Within r2SCAN, Y2Si3N4O3 [P-421m] is found to have a calculated energy gap of 3.30 eV.
In12P6As3Bi2Sb [P1] was studied in PBEsol, where its calculated energy gap equals 0.00 eV.